Calculated properties

| formula | space group | method | remark | result |
|---|---|---|---|---|
| GdTaOs₂ | No. 225 | r2SCAN | the magnetic order is undecided | largest atomic moment 7.00 μB; magnetisation 1.16 T; size of the spin polarisation at Fermi level 3 %; lead of parallel spins over the best other order 3.6 meV per magnetic atom |
| Pt₄Sn₆Sb₃Te₃ | No. 146 | r2SCAN | - | top edge of the filled d states -2.87 eV |